First-principles data

C22H24O2 in #2; r²SCAN+rVV10; mean net atomic charge of C from Bader analysis: 0.07 e; mean net atomic charge of H from Bader analysis: 0.03 e; mean net atomic charge of O from Bader analysis: -1.17 e
C12H10Cl2N6S2Zn in #15; r²SCAN+rVV10; magnitude of the S quadrupole coupling constant: 33.5 MHz; highest S NQR frequency: 16.8 MHz; principal EFG component V_zz at the Cl site: 10.3 ×10²¹ V/m²; asymmetry parameter of the electric field gradient at Cl: 0.23; magnitude of the Cl quadrupole coupling constant: 20.4 MHz; highest Cl NQR frequency: 10.3 MHz
AgCoF3 in P-1; r²SCAN+U; average QTAIM atomic volume of Ag: 19.2 Å^3; average QTAIM atomic volume of Co: 9.2 Å^3; average QTAIM atomic volume of F: 13.6 Å^3
La-Cu-Al compound LaCu4Al in #65; r2SCAN meta-GGA; La 5d partial density of states at the Fermi level per eV per La atom: 1.06; La 4f partial density of states at the Fermi level per eV per La atom: 0.080; Cu 3d partial density of states at the Fermi level per eV per Cu atom: 0.12; Al 3p partial density of states at the Fermi level per eV per Al atom: 0.58
Sr3Fe2IrO9 in P-3m1; r²SCAN+U; average volume per atom: 12 Å^3/atom
Au-In-Sn compound Au8In3Sn in #8; r2SCAN meta-GGA; density of states at the Fermi level: 0.34 per eV per atom
CaLaCuIn in F-43m; r2SCAN meta-GGA; modulus of elasticity in shear: 19.2 GPa; Young's modulus E: 50.7 GPa; Poisson ratio (ν): 0.32; theoretical density: 5.51 g/cm3; modulus of hydrostatic compression: 47.5 GPa; universal anisotropy: 1.5
rubidium gold oxide (RbAuO2) in #63; r2SCAN meta-GGA; effective mass of holes in the c direction: 0.94 m_0; hole mass along the b-axis: 14 m_0; a-axis hole mass m_h,a: 22 m_0
sodium thallium lead chloride (NaTlPbCl6) in #163; HSE06 hybrid DFT; calculated VBM–CBM gap: 3.1 eV
Cs4BaSn3Se9 in R3; r²SCAN+rVV10; average volume per atom: 36 Å^3/atom
ScPdAgAl in F-43m; r2SCAN meta-GGA; number of electrons in occupied 3p states per Al atom: 2.7; occupied Al 3p band centre relative to E_F: -2.89 eV
bismuth tin telluride (BiSn4Te3) in #139, 119Sn Mössbauer spectrum; r²SCAN+rVV10; ⟨δ⟩ relative to CaSnO3 or SnO2: 3.21 mm/s
C7H7N3O6 in #2; r²SCAN+rVV10; density-of-states mass of conduction electrons: 6.7 m_0; effective DOS N_c (T = 300 K): 4.4e+20 cm^-3; splitting between the lowest and second-lowest conduction bands: 0.04 eV; hole effective mass: 4.9 m_0; density-of-states mass m_d* for holes: 8.5 m_0; N_v at room temperature: 6.2e+20 cm^-3
strontium nickel silicide (Sr3Ni4Si4) in #71; r2SCAN meta-GGA; mean net atomic charge of Sr from Bader analysis: 1.35 e; mean net atomic charge of Ni from Bader analysis: -0.59 e; mean net atomic charge of Si from Bader analysis: -0.43 e
Co7Ni3 in Amm2; r2SCAN meta-GGA; bulk modulus B: 217 GPa
thulium copper oxide (Tm2Cu2O5) in #33; r²SCAN+U; mean net atomic charge of Tm from Bader analysis: 2.21 e; mean net atomic charge of Cu from Bader analysis: 1.12 e; mean net atomic charge of O from Bader analysis: -1.33 e
C14H12N4PbS2 in Pc; r²SCAN+rVV10 shifted to the HSE06 gap; static index of refraction (electronic only): 1.86; high-frequency dielectric constant ε_∞: 3.46; refractive index n (λ = 589 nm): 1.91; Δn(λ → ∞): 0.250; birefringence at 589 nm: 0.279; Abbe number V_d: 22
W-Co-Ir compound WCoIr2 in #63; r2SCAN meta-GGA; calculated SOC-corrected band gap: 0.00 eV
Hg2OCl in #15; r2SCAN meta-GGA; energy spacing of the two uppermost valence bands: 0.19 eV
La3Bi2S in P-3m1; r²SCAN+rVV10; bulk modulus B: 61 GPa
cesium nickel cobalt fluoride (Cs2NiCo3F12) in #12; r²SCAN+U; electron effective mass along b: 3.0 m_0
BaAu11 in I41/amd; r2SCAN meta-GGA; N(E_F) including spin-orbit coupling: 0.31 per eV per atom
cesium potassium bromide (Cs3KBr4) in #65; r²SCAN+rVV10 shifted to the HSE06 gap; lowest photon energy with direct absorption coefficient α_dir ≥ 1 μm⁻¹: 5.51 eV; calculated onset energy in excess of the band gap E_g: 0.03 eV; lowest photon energy with direct absorption coefficient α_dir ≥ 10 μm⁻¹: 6.16 eV; α_direct at λ = 589 nm: 0.00 per μm; theoretical maximum power conversion efficiency of a 0.5 μm thick solar cell from direct absorption: 0.0 %
Ba2Rh3PdBi4 in P-4m2; r²SCAN+rVV10; plasma frequency ω_p: 3.69 eV; r.m.s. Fermi speed: 4.43 ×10⁵ m/s; figure of merit ρ_0λ: 17.2 ×10⁻¹⁶ Ω m²; minimum plasma energy ħω_p: 2.25 eV; maximum plasma energy ħω_p: 4.23 eV; resistivity scaling figure of merit ρλ for the best axis: 13.2 ×10⁻¹⁶ Ω m²
Eu6IO12 in R-3; r2SCAN meta-GGA; magnetization: 1.54 T; spin polarization at the Fermi level: 100 %
zinc nickel telluride (ZnNiTe) in #160; r²SCAN+rVV10; modulus of elasticity in shear: 20.6 GPa; Young's modulus E: 53.8 GPa; Poisson ratio (ν): 0.31; theoretical density: 7.18 g/cm3; modulus of hydrostatic compression: 38.7 GPa; universal anisotropy: 3.5
Co(SO4)2 in #1; r²SCAN+U; average QTAIM atomic volume of Co: 7.7 Å^3; average QTAIM atomic volume of S: 3.5 Å^3; average QTAIM atomic volume of O: 15.2 Å^3
CuSbOS in Pbcm; r²SCAN shifted to the HSE06 gap; static index of refraction (electronic only): 2.83; high-frequency dielectric constant ε_∞: 8.00; refractive index n (λ = 589 nm): 3.22; Δn(λ → ∞): 0.221; birefringence at 589 nm: 0.426; lowest photon energy with direct absorption coefficient α_dir ≥ 1 μm⁻¹: 1.75 eV
CdCl2-type NiCl2 in #166; r²SCAN+U+rVV10; VB1–VB2 splitting in the spin channel of the VBM: 0.00 eV
silver cobalt fluoride (Ag3CoF6) in #14; HSE06 hybrid DFT; calculated smallest direct gap: 2.56 eV
MgB in R-3m; r2SCAN meta-GGA; bulk modulus B: 95 GPa
manganese phosphide (Mn5P) in #65; r2SCAN meta-GGA; magnetization: 0.37 T; spin polarization at the Fermi level: 18 %